Simulation summary

r2SCAN+rVV10 run on LaGdO2I2 (P4mm) finished: monolayer strain on release from the crystal = -0.2 %, centre-to-centre layer separation in the crystal = 9.20 Å, d_min (interlayer, atom to atom) = 4.24 Å
r2SCAN+rVV10 run on Ta3SiTe6 (Pnma) finished: monolayer strain on release from the crystal = 0.0 %, centre-to-centre layer separation in the crystal = 7.11 Å, d_min (interlayer, atom to atom) = 3.95 Å
r2SCAN+rVV10 run on Nb3TeI4Cl3 (P3m1) finished: monolayer strain on release from the crystal = 0.2 %, centre-to-centre layer separation in the crystal = 6.69 Å, d_min (interlayer, atom to atom) = 3.66 Å
r2SCAN+rVV10 run on Hf2SbSe2 (R-3m) finished: monolayer strain on release from the crystal = 0.0 %, centre-to-centre layer separation in the crystal = 9.61 Å, d_min (interlayer, atom to atom) = 3.78 Å
r2SCAN+rVV10 run on Y4PS (C2/m) finished: monolayer strain on release from the crystal = -0.7 %, centre-to-centre layer separation in the crystal = 6.26 Å, d_min (interlayer, atom to atom) = 3.76 Å
r2SCAN+rVV10 run on Na2TiCl6 (R-3) finished: monolayer strain on release from the crystal = 0.2 %, centre-to-centre layer separation in the crystal = 5.56 Å, d_min (interlayer, atom to atom) = 3.62 Å
r2SCAN+rVV10 run on LiClO2 (P42/ncm) finished: monolayer strain on release from the crystal = -2.7 %, centre-to-centre layer separation in the crystal = 4.87 Å, d_min (interlayer, atom to atom) = 2.96 Å
r2SCAN+rVV10 run on Na2Pd(OH)6 (P-3) finished: monolayer strain on release from the crystal = -1.3 %, centre-to-centre layer separation in the crystal = 4.56 Å, d_min (interlayer, atom to atom) = 1.87 Å
r2SCAN+rVV10 run on SnAsSe3 (P6_3mc) finished: monolayer strain on release from the crystal = -0.4 %, centre-to-centre layer separation in the crystal = 9.48 Å, d_min (interlayer, atom to atom) = 3.64 Å
r2SCAN+rVV10 run on Gd2GeBr2 (P-3m1) finished: monolayer strain on release from the crystal = 0.0 %, centre-to-centre layer separation in the crystal = 9.82 Å, d_min (interlayer, atom to atom) = 3.92 Å
r2SCAN+rVV10 run on Ta10SeS3 (P4mm) finished: monolayer strain on release from the crystal = 0.0 %, centre-to-centre layer separation in the crystal = 22.23 Å, d_min (interlayer, atom to atom) = 3.46 Å
r2SCAN+rVV10 run on HfGeTe (P4/nmm) finished: monolayer strain on release from the crystal = -0.3 %, centre-to-centre layer separation in the crystal = 9.91 Å, d_min (interlayer, atom to atom) = 4.01 Å